Simulation summary

According to B2GP-PLYP-D3(BJ)//ωB97X-D3(BJ), the gas-phase dissociation GaCl(OH)2 → Ga(OH)2 + Cl (remark: not checked against measurements) has a bond dissociation energy at 0 K of 4.25 eV.
At the r2SCAN level, an In atom (bonded to 5 O; 3.78 Å from the defect) at an O vacancy (charge 0; the missing O was bonded to 1 In and 2 Zn; nearest metals Zn at 1.9 Å, In at 1.9 Å, Zn at 2.3 Å, Ga at 2.8 Å and Ga at 3.0 Å) in amorphous InGaZnO4 (remark: such values missed their lab check, which had only other elements; a learned potential made the glass) shows a quadrupole coupling C_Q of ¹¹⁵In of 215 MHz and a field-gradient asymmetry η of 0.62.
According to scalar-relativistic CCSD(T), a free pair of neutral boron and cesium atoms (CM-frame energies, classical scattering off the repulsive wall of the lowest electronic state found) (remark: not checked against measurements; the basis may hold a barely bound electron too tightly) has a momentum-transfer cross section (at 1000 eV) of 0.742 Å² and a momentum-transfer cross section (at 3000 eV) of 0.309 Å².
According to HSE06 + Boltzmann transport with a constant mean free path, NaSn5 (P-421m) (r2SCAN structure) (remark: not checked against measurements) has a transverse orbital magnetoresistance Δρ/ρ (averaged over three axes, with field times mean free path at 100 T nm) of 3.5 %, a transverse orbital magnetoresistance Δρ/ρ (averaged over three axes, with field times mean free path at 1000 T nm) of 150 %, a longitudinal orbital magnetoresistance Δρ/ρ (averaged over three axes, with field times mean free path at 100 T nm) of 0.93 % and a longitudinal orbital magnetoresistance Δρ/ρ (averaged over three axes, with field times mean free path at 1000 T nm) of 13 %.